Formula & System & Functional & Highest occupied orbital energy (1.3 Å apart) [eV] & Highest occupied orbital energy (1.4 Å apart) [eV] & Highest occupied orbital energy (1.5 Å apart) [eV] & Highest occupied orbital energy (1.6 Å apart) [eV] & Highest occupied orbital energy (1.8 Å apart) [eV] & Highest occupied orbital energy (2 Å apart) [eV] \\
\hline
isolated Br⁰–Zr⁰ atom pair & lowest electronic state identified & scalar-relativistic r²SCAN & -3.16 & -3.36 & -3.48 & -3.34 & -3.35 & -3.52 \\